Calculated properties

crystal	symmetry	method	remark	lowest zone-center optical phonon frequency (negative if imaginary) [cm⁻¹]
In6TeS12	R-3	r²SCAN	doubtful: it relaxed to a cell whose proportions differ from the given one's by over 8%	53.08